DFT results

crystal  space group  system  theory  DOS within ~0.2 eV of EF [states/eV per atom]
CaPdZnGa  R3m  (112̄0) surface, 8.7 Å film  DFT-PBEsol  0.674